{"compound": "elemental tantalum", "space_group": "Im-3m", "system": "Mo randomly substituted for Ta, concentration of 3.0 per 100 host sites", "method": "r2SCAN on PBEsol geometries", "approximate relative contribution of tantalum to the PDOS at E_F [%]": 98, "approximate relative contribution of molybdenum to the PDOS at E_F [%]": 2}